[DFT (PBEsol)] CaLaNiCu (space group Amm2): DOS within ~0.2 eV of EF = 0.739 states/eV per atom, mean carrier speed at the Fermi energy = 3.521 10⁵ m/s
[DFT (PBEsol)] Pt4NiGa (space group Cmmm), (010) surface, 11.1 Å film: DOS within ~0.2 eV of EF = 0.965 states/eV per atom, spin polarisation near the Fermi level = -24.89 %, maximum spin magnetic moment on a single atom = 0.637 μ_B
[DFT (PBEsol)] Ag5Al, thin film exposing the (10-10) face, ~9 Å thick ({11-20} of the parent hexagonal lattice), outermost Ag replaced by Li (remark: doubtful): DOS within ~0.2 eV of EF = 0.335 states/eV per atom
[r²SCAN+D3(BJ)] WReS4 (space group Cm), free-standing 2D crystal, 2-layer: DOS within ~0.2 eV of EF = 0.472 states/eV per atom
[hybrid DFT (HSE06)] BaZn3Ga (space group I4mm): DOS within ~0.2 eV of EF = 0.457 states/eV per atom
[DFT (PBEsol)] Sr2Au(0 0 1) surface (space group Pnnm), 11.2 Å slab: DOS within ~0.2 eV of EF = 0.593 states/eV per atom
[DFT-LDA] TiCrN(1 0 0) surface (space group P4/nmm), 7.3 Å slab: DOS within ~0.2 eV of EF = 0.890 states/eV per atom, maximum spin magnetic moment on a single atom = 0.000 μ_B
[DFT-LDA] Fe5Al2(10-11) surface (space group R-3m), 10.2 Å slab: DOS within ~0.2 eV of EF = 0.928 states/eV per atom, spin polarisation near the Fermi level = -40.83 %, maximum spin magnetic moment on a single atom = 2.734 μ_B